| Compound | Symmetry | Theory | Long-wavelength refractive index | Electronic part of the relative permittivity (ε_el) | Refractive index at a wavelength of 589 nm | Static electronic birefringence | Birefringence Δn at 589 nm | Photon energy at which the direct absorption coefficient reaches 1 μm⁻¹ [eV] |
|---|---|---|---|---|---|---|---|---|
| Al2AuAgO4 | P-6m2, #187 | r2SCAN shifted to the HSE06 gap | 2.47 | 6.08 | 2.71 | 0.320 | 0.532 | 2.71 |
| C16H11N4O3Re | P-1 | r2SCAN+rVV10 shifted to the HSE06 gap | 1.95 | 3.82 | 2.06 | 0.311 | 0.380 | 2.70 |